First-principles data

[r²SCAN] LuRhIn (space group Pnma): L* value = 77, a* coordinate in CIELAB color space = 2, CIELAB b* = -6, CIELAB chroma C* = 6
[HSE06] CeNiAs2 (space group I4/mmm): size of the largest magnetic moment inside any cerium atomic sphere = 0.99 μB, size of the largest magnetic moment inside any nickel atomic sphere = 0.25 μB
[r²SCAN] Pd2Pt9In (space group P4/mmm): 450 nm reflectance = 65 %, 550 nm reflectance = 73 %, 633 nm reflectance = 77 %, 650 nm reflectance = 77 %
[r²SCAN] ZrFeAs (space group Pnma): unscreened plasma frequency = 2.02 eV, Fermi velocity v_F (rms) = 2.79 ×10⁵ m/s, product of resistivity and mean free path = 35.4 ×10⁻¹⁶ Ω m², minimum plasma energy ħω_p = 1.93 eV, Drude plasma energy (maximum over directions) = 2.14 eV, ρλ along the most favorable axis = 31.6 ×10⁻¹⁶ Ω m²
[r²SCAN] VAlGe (space group P3212): 3d orbital population per V atom (occupied states) = 4.1, occupied V 3d band center relative to the Fermi level = -1.43 eV, 3p orbital population per Al atom (occupied states) = 2.1, occupied Al 3p band center relative to the Fermi level = -4.10 eV, 4s orbital population per Ge atom (occupied states) = 1.3, occupied Ge 4s band center relative to the Fermi level = -8.57 eV
[r²SCAN] SrMn2Al9 (space group P6/mmm): magnetic moment at the Sr site = -0.04 μB, magnetic moment at the Mn site = 1.90 μB
[r²SCAN] CaCoNiP2 (space group I-4m2): V/N = 14.1 A^3/atom
[r²SCAN] La4Ag (space group I4/mmm): 450 nm reflectance = 65 %, 550 nm reflectance = 60 %, 633 nm reflectance = 60 %, 650 nm reflectance = 61 %
[r²SCAN] La2MgIn8 (space group P4/mmm): energy width ΔE of the hyperbolic window = 0.00 eV, absorptive part ε_2 of the interband dielectric function averaged from 800 to 2500 nm = 52
[r2SCAN+rVV10] Zn2SnCl6 (space group C2/c): centre of gravity of the occupied Cl 3p states with respect to the top of the valence band = -2.62 eV
[r²SCAN] Ca3LaPt4 (space group P4/mmm): L* value = 82, a* coordinate in CIELAB color space = -1, CIELAB b* = 11, CIELAB chroma C* = 11
[r2SCAN+U shifted to the HSE06 gap] Cs4CaMn3F12 (space group Im-3m): direct absorption onset at α = 10 μm⁻¹ = 7.64 eV, direct optical absorption coefficient α at λ = 589 nm = 0.00 per μm, theoretical maximum power conversion efficiency of a 0.5 μm thick solar cell from direct absorption = 0.0 %
[r²SCAN] Hf3Pd12Al (space group P4/mmm): imaginary part of the dielectric constant due to interband transitions at 3 eV = 21, imaginary part of the dielectric constant due to interband transitions at 5 eV = 7.8
[r²SCAN] CrAsS (space group P213): average chromium spin moment with its induced spin polarisation included = 3 μB
[r²SCAN] EuPt2H6 (space group P4/mmm): 5d orbital population per Eu atom (occupied states) = 1.6, occupied Eu 5d band center relative to the Fermi level = -4.99 eV, 4f orbital population per Eu atom (occupied states) = 6.8, occupied Eu 4f band center relative to the Fermi level = -0.24 eV, 5d orbital population per Pt atom (occupied states) = 8.9, occupied Pt 5d band center relative to the Fermi level = -3.88 eV
[r²SCAN] Y3Ru3Zn8 (space group Immm): unscreened intraband plasma energy = 3.10 eV, minimum Drude plasma frequency over polarization directions = 2.47 eV, ħω of the lowest plasmon = 13.98 eV, Q_LSP (−ε′/ε″) at 633 nm = 0.41, α_s (opaque sample) = 34 %, luminous transmittance T_lum for a 10 nm thin film = 22 %
[HSE06] RbKMnCl6 (space group P312): calculated minimum vertical gap between the valence and conduction bands = 2.41 eV
[r²SCAN] NaCa3RuO6 (space group R-3c): mean Bader effective charge Q_B of Na = 0.85 e, mean Bader effective charge Q_B of Ca = 1.59 e, mean Bader effective charge Q_B of Ru = 2.02 e, mean Bader effective charge Q_B of O = -1.27 e
[r2SCAN+rVV10] SrLa2Se4 (space group Cmcm): energy above the convex hull = 82 meV per atom, crystal binding energy relative to isolated atoms = 5.33 eV/atom, density ρ = 5.18 g/cm³
[r²SCAN] Hf3Zr3NiBi2 (space group P-62m): 5d orbital population per Hf atom (occupied states) = 3.1, occupied Hf 5d band center relative to the Fermi level = -1.79 eV, 4d orbital population per Zr atom (occupied states) = 3.2, occupied Zr 4d band center relative to the Fermi level = -1.69 eV, 3d orbital population per Ni atom (occupied states) = 8.7, occupied Ni 3d band center relative to the Fermi level = -2.61 eV
[r²SCAN] GaCrRhO6 (space group P42nm): mean Bader atomic volume of gallium = 6.8 Å3, mean Bader atomic volume of chromium = 6.6 Å3, mean Bader atomic volume of rhodium = 10.4 Å3, mean Bader atomic volume of oxygen = 10.9 Å3
[r²SCAN] CaY2Al9 (space group R-3m): 450 nm reflectance = 64 %, 550 nm reflectance = 63 %, 633 nm reflectance = 68 %, 650 nm reflectance = 69 %
[HSE06] Nd3BeCrS7 (space group P63) (remark: 4f levels left out): calculated bandgap energy = 2.11 eV
[HSE06] WO2F2 (space group Pmc21): calculated bandgap energy = 3.80 eV
[r²SCAN] La2Rh3Sn5 (space group Cmc21): N(E_F) including spin-orbit coupling = 0.51 per eV per atom
[r²SCAN] CaLaRh4Ge4 (space group P4/mmm): mean Bader atomic volume of calcium = 13.5 Å3, mean Bader atomic volume of lanthanum = 21.1 Å3, mean Bader atomic volume of rhodium = 19.2 Å3, mean Bader atomic volume of germanium = 17.8 Å3
[r²SCAN] Zr2NiSb2 (space group P63/mmc): 4d orbital population per Zr atom (occupied states) = 3.2, occupied Zr 4d band center relative to the Fermi level = -2.75 eV, 3d orbital population per Ni atom (occupied states) = 9.0, occupied Ni 3d band center relative to the Fermi level = -2.23 eV, 5s orbital population per Sb atom (occupied states) = 1.5, occupied Sb 5s band center relative to the Fermi level = -10.69 eV
[r²SCAN] LaMoMnSi2 (space group I-4m2): La 5d PDOS at E_F (states/eV/La atom) = 0.56, La 4f PDOS at E_F (states/eV/La atom) = 0.056, Mo 4d PDOS at E_F (states/eV/Mo atom) = 1.02, Mn 3d PDOS at E_F (states/eV/Mn atom) = 0.51, Si 3p PDOS at E_F (states/eV/Si atom) = 0.14
[r²SCAN] Mn6CoNi (space group P4/mmm): mean Bader atomic volume of manganese = 12.3 Å3, mean Bader atomic volume of cobalt = 13.9 Å3, mean Bader atomic volume of nickel = 14.0 Å3
[r²SCAN] SrIrGaAl3 (space group Pmma) (remark: metallic, and in good metals electrons carry most of the heat): K/G = 1.44, longitudinal elastic wave velocity (v_l) = 4.74 km/s, shear wave velocity = 2.85 km/s, v_m = 3.15 km/s, Θ_D = 347 K, minimum lattice thermal conductivity = 0.80 W m-1 K-1
[r²SCAN] La2Zn (space group Cmcm): density of states at the Fermi energy = 1.04 per eV per atom
[r2SCAN+rVV10] RbNbOI4 (space group C2): ΔE_f = -1.34 eV/atom